DFT results

r²SCAN run on TiSi₃C₄ (P3m1) finished: a-axis length = 3.126 angstrom, c-axis length = 10.40 angstrom, mass density = 3.398 g/cc, ⟨dNN⟩ = 1.906 angstrom, shortest interatomic distance d_min = 1.879 angstrom
GGA-PBEsol run on (112̄0)-oriented Hg₅SSe₄ surface (R3m), film 4.3 angstroms in thickness finished: ionization potential = 5.37 eV
GGA-PBEsol run on MoFeGa (I4mm) (remark: doubtful) finished: formation enthalpy = -0.12 eV/atom
GGA-PBEsol run on (010)-oriented CrPd₃Co₂O₆ surface (C2/m), film 4.3 angstroms in thickness (remark: doubtful) finished: density of electronic states g(E) within roughly 0.2 eV on either side of the Fermi level = 0.724 states/eV per atom
r²SCAN run on (112̄0)-oriented MgMnMo₂N₄ surface (P3̄m1), film 7.1 angstroms in thickness (remark: doubtful: it includes the strain energy of another functional's geometry) finished: E_surf = 2.77 J m⁻²
PET-OMAD-S (machine-learned potential) run on ScZrGa₂ (Pmmm) finished: cell volume per atom = 18.0 Å³/atom
r²SCAN run on copper chromium disulfide (R3m), neutral Cr on the Cu site, 28-atom cell, μi = μi(pure element) (remark: doubtful: it includes the strain energy of another functional's geometry) finished: formation energy = 0.76 eV
GGA-PBE run on (112̄0)-oriented Ga₂NAs surface (R3m), film 7.3 angstroms in thickness finished: ⟨dNN⟩ = 2.064 angstrom, height difference between the highest and lowest nuclei in the film = 6.685 angstrom, shortest interatomic distance d_min = 1.904 angstrom